Q: What does HSE06 with spin-orbit coupling where it matters, at 300 K give for ZrHfPb2O6 (space group Cm)?
A: The hole density-of-states effective mass (HSE06) is 0.67 m₀.